DFT results

Formula, Symmetry, Case, Functional, Remark, Result
monoclinic MgCd₂Te₃, "C2, no. 5", +1.5% shear strain between [100] and [010], TASK, -, CBM effective mass 0.14 m_e
ε-elemental iron, -, -, HSE06 hybrid DFT, -, average DOS within approximately ±0.2 eV of the Fermi level 0.814 states/eV per atom; ⟨v_F⟩ 5.187 10⁵ m/s
CsCl-type magnesium monoxide, -, at 16 GPa, optB88-vdW, -, CBM effective mass 0.29 m_e
Hf2WCo3AlGe2, Pm, -, HSE06 hybrid DFT, doubtful: it includes the strain energy of another functional's geometry, formation energy -0.2 eV/atom
Ti2WAl2, C2/m, +2.4% biaxial strain in the (001) plane, HSEsol, -, theoretical energy band gap 0.0 eV
orthorhombic Sc₄N₂Te₃, "Pnma, no. 62", -, GW (G₀W₀@PBE), -, theoretical lowest direct band-gap energy E_dir 2.088 eV
tetragonal ordered Fe₃Sn₀.₅Ge₀.₅, "P4/mmm, no. 123", -, PBEsol+DMFT, -, largest screened d-shell local moment in the paramagnetic phase 2.021 μ_B; maximum instantaneous local moment of a d shell 2.439 μ_B
trigonal MgCd₅S₄Te₂, "P3m1, no. 156", -, PBEsol+D3(BJ), -, cell volume per atom 26 Å³/atom
monoclinic C₁₆H₈Br₂P₂O₂, "P2₁/c, no. 14", -, HISS, "doubtful: the cells may differ in a second way, such as a distortion that only some of them made, so their differences needn't come from the stated change", theoretical lowest direct band-gap energy E_dir 1.691 eV; harmonic average of the effective mass of holes over crystal directions 0.645 m_e
trigonal V₄Ga₂GeC, "P3̄m1, no. 164", -, rMS-RPBEl, -, average DOS within approximately ±0.2 eV of the Fermi level 0.790 states/eV per atom
orthorhombic CuCd₂GaTe₄, "Pmn2₁, no. 31", -, mBJ, -, CBM effective mass 0.14 m_e
CaTiSiGeO7, P1, -, rigid-ion Morse (force field), -, lowest optical phonon frequency at Γ (imaginary shown as negative) 128.5 1/cm
Hf2NbGa2, P4/mbm, -, HSE06 hybrid DFT, without LO-TO splitting, maximum zone-center phonon frequency (no LO-TO splitting) 270 1/cm
monoclinic Cs₂PbF₂Br₄, "C2/m, no. 12", -, DFT (PBEsol), -, CBM effective mass 0.58 m_e
Cs2RuCl5Br, I4mm, +1.5% uniaxial strain along [100], HSE06 hybrid DFT, -, largest atomic spin magnetic moment 1.657 μ_B
tetragonal LaGeBi₂, "P4/mmm, no. 123", -, r2SCAN meta-GGA, doubtful, average DOS within approximately ±0.2 eV of the Fermi level 0.617 states/eV per atom; ⟨v_F⟩ 7.024 10⁵ m/s
trigonal K₂PdNiH₆, "P3̄m1, no. 164", -, MACE-MPA-0 (machine-learned potential), without LO-TO splitting, maximum zone-center phonon frequency (no LO-TO splitting) 1381 1/cm
orthorhombic sulfurous anhydride (SO₂), "Aea2, no. 41", +1% uniaxial strain along [010], rev-vdW-DF2, -, CBM effective mass 2.55 m_e
monoclinic CuTi₂Te₄, "C2/m, no. 12", -, DFT (PBEsol), -, cell volume per atom 23 Å³/atom
orthorhombic BaFePtP₂, "F222, no. 22", -1.5% uniaxial strain along [110], HSE12, -, average DOS within approximately ±0.4 eV of the Fermi level 0.320 states/eV per atom; largest atomic spin magnetic moment 3.134 μ_B
trigonal Ru₃Ir₂Co₅, "P3m1, no. 156", -, PET-OMat-S (machine-learned potential), -, second-order elastic constant C44 103.9 GPa; Poisson's ratio ν_H in the Hill approximation 0.277; polycrystalline P-wave velocity 5.631 km/s; S-wave velocity of the polycrystalline material 3.128 km/s; θ_D^el 444.3 K
trigonal CoNi₄Al₅, "P3m1, no. 156", at 2 GPa, AM05, -, magnetic moment per atom 0.1 Bohr magnetons per atom
hexagonal Li₄IrAuIn₂, "P6̄m2, no. 187", -, HSE06 hybrid DFT, -, theoretical energy band gap 0.0 eV
tetragonal Zr₄V₅, "I4/mmm, no. 139", -, r²SCAN+D3(BJ), -, theoretical energy band gap 0.0 eV